Computed values

At the r2SCAN meta-GGA level, the (101) tetragonal TlSe surface (d_slab = 8.1 Å) shows a surface energy of 0.37 J/m2.